DFT results

Compound	Symmetry	System	Method	Remark	Result
In-Ga-Zn oxide (amorphous, 1:1:4 metal atomic ratio)	-	O atom (bonded to 1 In, 1 Ga and 1 Zn; 3.77 Å from the defect) at an O vacancy (charge +2; the missing O was bonded to 1 In, 1 Ga and 1 Zn; nearest metals Ga at 1.9 Å, In at 2.1 Å, Zn at 2.3 Å, Zn at 3.2 Å and Zn at 3.3 Å)	r2SCAN	not checked against measurements; a learned potential made the glass; includes a lasting rearrangement of the glass; without the cell's charged background, about 0.2 eV higher per unit of positive charge; with the core hole its sign may differ	O 1s binding energy shift in the initial-state approximation, relative to the O mean in the pristine film 0.03 eV; ΔEB(O 1s, initial state) with respect to the same site in the defect-free cell -0.22 eV
CH3 adlayer/HfSi(210) (Si-terminated, b < c < a)	-	slab cell with a surface area of 1.07 nm²	rev-vdW-DF2	not checked against measurements	ΔE_ads per adsorbate (mean, 10.3 nm^-2, negative = exothermic) -1.66 eV; ΔE_ads per adsorbate (mean, 11.2 nm^-2, negative = exothermic) -1.60 eV
Ga(C7H13N)Cl2H(cr) (SMILES code C1CN2CCC1CC2 for C7H13N)	-	molecular crystal, space group Pbcm, 4 formula units per primitive cell	r2SCAN-D4//rev-vdW-DF2	the same calculation in rev-vdW-DF2 missed its lab check on differences between like compounds	sublimation energy at 0 K without ZPE 103.9 kJ/mol; solid-to-gas enthalpy change at 298 K 99.2 kJ/mol; static sublimation energy (D4 dispersion term only) 52.6 kJ/mol
gas-phase dissociative electron attachment e⁻ + pyrimidine → C4H3N2⁻ (SMILES [c]1cncnc1) + H	-	-	PBE0-D3(BJ)//ωB97X-D3(BJ)	not checked against measurements	0 K thermochemical threshold energy 3.08 eV
gas-phase reaction GaCl2(acac) → GaCl2 + acac	-	acac: acetylacetonato	a collision-limit estimate on CCSD(T)//PBE0-D3(BJ)	not checked against measurements	log10 of an upper bound on the high-pressure rate constant in s⁻¹ at 200 °C -27.9; log10 of an upper bound on the high-pressure rate constant in s⁻¹ at 300 °C -19.4; log10 of an upper bound on the high-pressure rate constant in s⁻¹ at 400 °C -13.4
diamond cubic Si	Fd-3m	Ge_Si–Zn_Si center, charge +1, spin 3/2, about C3v symmetry, nucleus: Si with 4 Si at 2.36 Å, 5.92 Å from the atom with the most spin, mean of 3 alike	DD-PBE0 on HSE06 geometries	the ground state is unsure; probably depends on the cell's size; sensitive to the k-mesh; the isotropic part lacks core polarization	A_iso(²⁹Si) -2.47 MHz; axial component b of the ²⁹Si hyperfine tensor (A∥ = a + 2b) -1.50 MHz
amorphous In-Ga-Zn oxide (In:Ga:Zn = 5:1:3)	-	O atom (bonded to 3 In and 1 Zn at 1.95 to 2.23 Å), defect-free, quenched sample 2	HSE06 on r2SCAN geometries	such values missed their lab check; a learned potential made the glass	nuclear quadrupole coupling constant C_Q of ¹⁷O 2.11 MHz
freestanding ZrO2 membrane with (-111) faces and 2 cation layers, derived from the monoclinic P21/c polymorph	-	unpassivated	PBEsol on r2SCAN+rVV10 geometries	not checked against measurements	E_surf (mean of both faces) 1.06 J m⁻²; ΔE vs. bulk monoclinic (P21/c) 731.5 meV per cation; absolute value of the vacuum-level discontinuity across the film 0.00 eV
In-Ga-Zn oxide (amorphous, 3:1:2 metal atomic ratio)	-	O atom (bonded to 4 In at 2.06 to 2.36 Å), pristine, quenched model 6	HSE06 on r2SCAN geometries	such values missed their lab check; a learned potential made the glass	nuclear quadrupole coupling constant C_Q of ¹⁷O 2.17 MHz
Sn in place of one W atom 3.1 Å below the Si-terminated tetragonal WSi2(112) surface	-	-	r2SCAN+rVV10 on rescaled rev-vdW-DF2 geometries	the same calculation in rev-vdW-DF2 missed its lab check on pure metals; metastable, as a structure with a displaced host atom lies lower	substitution energy referenced to solid α-Sn and solid W 4.22 eV; energy of segregation from the corresponding site 5.1 Å deep to this site (negative if favorable) -0.71 eV
gas-phase ion-pair formation e⁻ + WO2(NEtMe)2 → WO2(NEtMe)⁻ + NEtMe⁺ (rearranged) + e⁻	-	-	r2SCAN-D4//ωB97X-D3(BJ)	not checked against measurements	0 K thermochemical threshold energy 7.50 eV
the first transition state in the aqueous cleavage of the Si-N bond of Si(NH2)3-NHSi(NH2)3 (a cluster model of silicon nitride) by water	-	3 further explicit waters, in pure water, associative path; at this point: Si-O forms	B3LYP-D4/C-PCM	-	length of the Si–N bond to the leaving group 1.714 angstrom; abs(ν_imag) 150 cm⁻¹; bond-forming Si–O distance 2.470 angstrom; angle between the forming bond and the leaving-group bond 80 degrees
gaseous InCl2(NEt2)	-	name: dichloro(diethylamido)indium	B2GP-PLYP-D3(BJ)//ωB97X-D3(BJ)	not checked against measurements	vertical ionization potential 8.42 eV; E(neutral) − E(anion) with both at the neutral equilibrium geometry 0.34 eV; adiabatic electron affinity Eea 1.75 eV; VDE (anion) 2.57 eV
a-HfO2 (6.7 OH/nm²)	-	reaction C11H19O2* + H* → Hthd at a full inhibitor layer of 2,2,6,6-tetramethyl-3,5-heptanedione (enol) (bound by Hthd + OH* → C11H19O2* + H2O; 1.7 per nm²), in-plane cell area 1.19 nm²	transition-state theory on HSE06-D3(BJ)//r2SCAN+rVV10	r2SCAN+rVV10 missed its lab check on layers' densities and losses; one patch of a glass that a learned potential made	log10 of net reaction events per site per second at 150 °C, disregarding competing reactions -3.4; log10 of net reaction events per site per second at 250 °C, disregarding competing reactions 0.5; log10 of net reaction events per site per second at 350 °C, disregarding competing reactions 2.6; log10 of net reaction events per site per second at 450 °C, disregarding competing reactions 4.1
TiCp(NMe2)3 adsorbed on α-cristobalite SiO2(101) with 4.9 single silanols per nm²	-	coverage 0.61 per nm², intact	r2SCAN+rVV10	-	total Bader charge summed over the adsorbate atoms, net of nuclear charge 0.11 e; adsorption-induced vacuum level shift -0.67 eV
subsurface interstitial N under the Si-terminated NiSi2(111) surface	-	2.0 N atoms/nm², most stable site up to 2.58 Å deep	rev-vdW-DF2	a whole plane shifted sideways, so it may depend on the slab's size	max. host atom displacement 0.65 angstrom; strain energy in the host matrix 1.74 eV
TaCl5* → TaCl4* + Cl* on the N-terminated ε-TaN(10-11) surface	-	-	harmonic transition-state theory on optB88-vdW//rev-vdW-DF2	the same calculation in rev-vdW-DF2 missed its lab check on barriers; it probably has a faster way to split	decadic logarithm of the forward rate coefficient in s⁻¹ at 200 °C 11.4; decadic logarithm of the forward rate coefficient in s⁻¹ at 300 °C 11.5; decadic logarithm of the forward rate coefficient in s⁻¹ at 400 °C 11.5; lg(k_rev/s⁻¹) at 300 °C, site-normalised, unit coverages -4.0; log10 of the reactive sticking coefficient at 300 °C 0.0
clean Pt(111) surface	-	one impact of a neutral 6.8 eV Xe atom, θi = 45° from the normal, impact parameters b1 = 0.88 Å and b2 = 1.29 Å (both top-layer Pt), Ts = 0 K, depth = 0 at the topmost host atom, negative above	r2SCAN molecular dynamics	one trajectory, not a mean	kinetic energy (KE) of the substrate atoms at a simulation time of 1.3 fs 0.00 eV; kinetic energy (KE) of the substrate atoms at a simulation time of 24 fs 0.00 eV; kinetic energy (KE) of the substrate atoms at a simulation time of 44.4 fs 0.00 eV; kinetic energy (KE) of the substrate atoms at a simulation time of 64.8 fs 0.00 eV; kinetic energy (KE) of the substrate atoms at a simulation time of 85.8 fs 0.02 eV; kinetic energy (KE) of the substrate atoms at a simulation time of 108.5 fs 0.24 eV
RuAl	Pm-3m	point defect Pt_Ru	PBEsol	not checked against measurements	defect formation energy relative to the lowest-energy Pt site at the Ru-rich limit where a native defect becomes spontaneous 0.00 eV; defect formation energy relative to the lowest-energy Pt site at the Al-rich limit where a native defect becomes spontaneous 0.00 eV; formation energy above that of the most favorable Pt site, for chemical potentials at the middle of their allowed range 0.00 eV
single Mo adatom on Mo(110) with 25% of the surface-layer atoms replaced by Zn	-	-	transition-state theory on RPBE with r2SCAN+rVV10's prefactor	not checked against measurements; the added element's arrangement is assumed	rate constant k_hop(25 °C) per path, easiest direction 3.1e-12 s⁻¹; rate constant k_hop(100 °C) per path, easiest direction 2.1e-07 s⁻¹; rate constant k_hop(250 °C) per path, easiest direction 0.069 s⁻¹; rate constant k_hop(400 °C) per path, easiest direction 79 s⁻¹
aqueous cleavage of the Si-Si bond of SiH2(OH)-SiH2PH2 (a cluster model of phosphorus-doped silicon) by F⁻	-	3 additional explicit water molecules, 1 M etchant, associative mechanism	ωB97M-V/C-PCM//B3LYP-D4	this method missed its lab check	Gibbs free energy barrier at 25 °C (largest rise from the reactants or any preceding minimum) 47.0 kJ/mol; log₁₀(k_TST/s⁻¹) per bond (25 °C, [etchant] = 1 M) 4.6
clean Ru(0001) surface	-	Mo atom (in Cl2Mo; bonded to 2 Cl, and to 4 Ru of the surface) of the adsorbed product of the step MoCl3* → MoCl2* + Cl* (earlier: MoCl5 dissociates at its bond to Cl, then the fragment gives Cl to the face), adsorbed at an areal density of 0.99/nm²	PBEsol ΔSCF on r2SCAN+rVV10 geometries	its lab check passed, but had no case like this; its calibration, in a metal, may not carry over; the product may have lower forms; less sure for a transition metal in a compound	binding energy of the Mo 3d5/2 photoemission line (zero at the Fermi level, calibrated using one measured line) 228.03 eV
ferroelectric LiTaO3	-	point defect Al_Ta	HSE06	the host's gap is unsure	ε(3+/4+) − Ev 0.39 eV; Ec − ε(3+/4+) 5.09 eV
the reaction OH* → H* + O* on Ru/Si-terminated CsCl-type RuSi(110)	-	-	rev-vdW-DF2	not checked against measurements	reaction energy with each species adsorbed separately -0.05 eV
second transition state in the aqueous cleavage of the Ga-As bond of Ga(OH)2(H2O)-AsH2 (a cluster model of GaAs) by acetic acid	-	3 further explicit waters, etchant at 1 mol/L, a path on which the metal first binds the new group; at this point: Ga-O forms and H transfer	B3LYP-D4/C-PCM	-	length of the Ga–As bond to the leaving group 2.479 angstrom; abs(ν_imag) 722 cm⁻¹; bond-forming Ga–O distance 2.982 angstrom; angle between the forming bond and the leaving-group bond 71 degrees
aqueous cleavage of the Si-O bond of Si(OSiH3)2(OH)-OSiH3 (a cluster model of SiO2) by water (helped by NH4⁺)	-	3 additional explicit water molecules, 1 M etchant, associative mechanism	ωB97M-V/C-PCM//B3LYP-D4	this method missed its lab check	Gibbs free energy barrier at 25 °C (largest rise from the reactants or any preceding minimum) 100.7 kJ/mol; log₁₀(k_TST/s⁻¹) per bond (25 °C, [etchant] = 1 M) -4.8
amorphous InGaZnO4 containing an H_i defect	-	-1 charge state, H–Zn and H–Ga bond lengths 1.63 and 1.90 Å, shortest H···O distance 2.46 Å	r2SCAN	a learned potential made the glass; this method's wavenumbers just missed their lab check	largest harmonic wavenumber of the hydrogen vibrations 1528 cm⁻¹; net atomic charge of H from Bader analysis -0.45 e
In-Ga-Zn oxide (amorphous, 1:1:2 metal atomic ratio)	-	O atom (bonded to 1 In, 1 Ga and 1 Zn; 3.03 Å from the defect) at an O vacancy holding one H (charge -1; as H on metal; the missing O was bonded to 1 In and 2 Zn; nearest metals Zn at 1.9 Å, Zn at 2.3 Å, Zn at 2.9 Å, In at 2.9 Å and Zn at 3.3 Å)	HSE06 on r2SCAN geometries	such values missed their lab check; a learned potential made the glass; it may ionize in a larger cell; metals trap two of the electrons, and in HSE06 such forms are almost never as stable as charge +1; includes a lasting rearrangement of the glass	nuclear quadrupole coupling constant C_Q of ¹⁷O 4.35 MHz
bare Cu(100) surface	-	ordered monolayer of the alkyne C20H38 (R-C≡CH → RCC* + ½ H2, R = octadecyl), areal density 4.51 nm⁻², 2-molecule supercell	rev-vdW-DF2	this kind of calculation missed its lab check; such tilts were far too large	average tilt of the tails away from the perpendicular to the surface 39 degrees
tetragonal (P42/nmc) ZrO2 with Gd on 12.5% of the cation sites and compensating vacancies on 3.12% of the O sites	-	clamped to the polar phase's (111) plane at -2% biaxial strain, in its own lowest orientation, one quasi-random Zr28Gd4O62 cell	PBEsol	not checked against measurements; the tetragonal cell is distorted, and is tetragonal only on average	smallest pseudocubic lattice constant 5.112 angstrom; intermediate pseudo-cubic cell parameter 5.126 angstrom; longest edge of the pseudocubic cell 5.129 angstrom
amorphous In-Zn oxide (In:Zn = 5:1)	-	In atom (neighbours O at 2.01, 2.14, 2.19 and 2.25 Å; H at 1.83 Å; nearest metal In at 3.22 Å; 1.83 Å from the defect) at an O vacancy holding one H (charge +1; as H on metal; the missing O was bonded to 3 In and 1 Zn; nearest metals In at 2.0 Å, Zn at 2.5 Å, In at 2.6 Å, In at 2.8 Å and In at 3.0 Å)	r2SCAN	such values missed their lab check, which had only other elements; a learned potential made the glass; the sign means little, as η is near 1	¹¹⁵In quadrupolar coupling constant C_Q 193 MHz; ηQ 0.94
interstitial Fe inside the layer in free-standing monolayer 2H-MoSe2	-	-	HSE06	the same atoms are lower as another defect; such sites, shapes and spins missed their lab check	Bader partial charge on the Fe atom, cell charge 0 0.41 e; shortest Fe–Mo interatomic distance at charge -1 2.20 angstrom; Bader partial charge on the Fe atom, cell charge -1 0.41 e